At the transition-state theory on HSE06-D3(BJ)//r²SCAN+rVV10 level, the reaction O-H* + AlMe3 → O-AlMe2* + CH4 (first ligand exchange) on α-quartz SiO₂(101̄0) terminated by vicinal silanols at 7.6 per nm² (lateral cell area of 1.31 nm²) (remark: r2SCAN+rVV10 missed its lab check on barriers) shows a log10 of the reaction rate per free site in s⁻¹ from the gas at 1 Torr and 400 °C of 4.0, a log10 of the rate constant in s⁻¹ from the adsorbed state at 100 °C of 6.8, a log10 of the rate constant in s⁻¹ from the adsorbed state at 200 °C of 8.0, a log10 of the rate constant in s⁻¹ from the adsorbed state at 300 °C of 8.8 and a log10 of the rate constant in s⁻¹ from the adsorbed state at 400 °C of 9.3.